Simulation summary

When LiYbAg2Sb2 [P-3m1] is calculated with DFT-r2SCAN (remark: doubtful: the average over energy may be far from the value at the Fermi level itself, and can even change the other way), the average DOS within approximately ±0.4 eV of the Fermi level is 1.998 states/eV per atom.

We ran WC on InAlPt [P4/nmm] ((1+1) SL) and found that its average DOS within approximately ±0.4 eV of the Fermi level is 0.381 states/eV per atom.

We ran AM05 on CuAsSe [Pnma] and found that its average DOS within approximately ±0.4 eV of the Fermi level is 0.132 states/eV per atom.

We ran DFT-r2SCAN on Sn$_{2}$AuSr [Cmcm] and found that its average DOS within approximately ±0.4 eV of the Fermi level is 0.314 states/eV per atom.

When SnCu$_{2}$ZrHfSiP$_{2}$ [Pmm2] ((1+1) SL) is calculated with DFT-r2SCAN, the average DOS within approximately ±0.4 eV of the Fermi level is 0.167 states/eV per atom.

We ran PBEsol+SOC on InSmSe$_{2}$ [R-3m] and found that its average DOS within approximately ±0.4 eV of the Fermi level is 1.984 states/eV per atom, its maximum local spin moment is 5.274 Bohr magnetons and its magnitude of the largest atomic orbital magnetic moment is 2.004 Bohr magnetons.

We ran r2SCAN+SOC on LuGe [Cmcm] and found that its average DOS within approximately ±0.4 eV of the Fermi level is 0.404 states/eV per atom.

When Cu$_{2}$NbTi$_{3}$ [P4/mmm] is calculated with DFT-PBEsol, the average DOS within approximately ±0.4 eV of the Fermi level is 1.315 states/eV per atom, the elastic stiffness coefficient c$_{11}$ is 149.2 GPa, the elastic stiffness coefficient c$_{12}$ is 155.6 GPa, the elastic stiffness coefficient c$_{13}$ is 123.6 GPa, the elastic stiffness coefficient c$_{33}$ is 146.1 GPa and the elastic stiffness coefficient c$_{44}$ is 60.67 GPa.

We ran PBEsol+D3(BJ) on LaAuSbBi [Pmm2] and found that its average DOS within approximately ±0.4 eV of the Fermi level is 0.356 states/eV per atom.

We ran DFT-r2SCAN on Ag$_{2}$AuPt [R-3m] ((4+4) SL) and found that its average DOS within approximately ±0.4 eV of the Fermi level is 0.330 states/eV per atom.

When Al$_{3}$Co$_{4}$Si [P4/mmm] is calculated with DFT-PBEsol, the average DOS within approximately ±0.4 eV of the Fermi level is 0.533 states/eV per atom, the spin polarisation in the vicinity of the Fermi level is 9.82 %, the maximum local spin moment is 0.445 Bohr magnetons, the magnetocrystalline anisotropy K per atom (K > 0 for an easy axis) is 0.000 meV atom⁻¹, the volumetric magnetocrystalline anisotropy K$_{mc}$ (positive for easy axis, negative for easy plane) is -0.005 MJ/m³ and the μ$_{orb}$ of the most magnetic element is 0.007 Bohr magnetons.

We ran DFT-PBEsol on Hf$_{4}$C$_{2}$TeSe [R3m] ((2+2) SL) and found that its average DOS within approximately ±0.4 eV of the Fermi level is 0.157 states/eV per atom.

When CMo$_{2}$ [P-3m1] is calculated with DFT (LDA), the average DOS within approximately ±0.4 eV of the Fermi level is 0.537 states/eV per atom.

We ran TM on HfZrB4 [P6/mmm] (2 + 2 superlattice) and found that its average DOS within approximately ±0.4 eV of the Fermi level is 0.096 states/eV per atom.

When Ni$_{6}$PtPdCo$_{4}$ [P3m1] ((1+1) SL) is calculated with DFT-PBEsol, the average DOS within approximately ±0.4 eV of the Fermi level is 1.282 states/eV per atom, the spin polarisation in the vicinity of the Fermi level is -66.80 % and the maximum local spin moment is 1.778 Bohr magnetons.

We ran DFT-PBEsol on Ni$_{3}$PtFeMn [Pmmm] ((2+2) SL) and found that its average DOS within approximately ±0.4 eV of the Fermi level is 1.224 states/eV per atom, its spin polarisation in the vicinity of the Fermi level is -15.67 % and its maximum local spin moment is 3.285 Bohr magnetons.